Computed values

* Br3CF3Ge [C2/m, #12]: HSE06+D3 CBM effective mass 1.75 m_0
* CCrN4Nb4 [I4mm, #107]: PBEsol ρ_calc 7.914 g/cc, ⟨d_NN⟩ 2.105 angstrom, lattice parameter along the a axis 3.082 angstrom, c-axis lattice parameter 21.72 angstrom, average distance from the Nb site to its 6 nearest neighbors 2.185 angstrom
* B3InN2P2 [Pmm2, #25], +3% biaxial strain in the (010) plane: HSEsol absorption edge at α = 10 μm⁻¹ 1.215 eV, reflectivity at 589 nm 32.89 %, refractive index at a wavelength of 589 nm 3.083, optical extinction coefficient at a wavelength of 589 nm 1.305, refractive index at a wavelength of 193 nm 2.338, optical extinction coefficient at a wavelength of 193 nm 0.660
* Sc3Au4 [I4/mmm], on the lattice of Sc3Cu4: MS-PBEl mean density of states in a window of roughly ±0.2 eV centred on E_F 0.945 states/eV per atom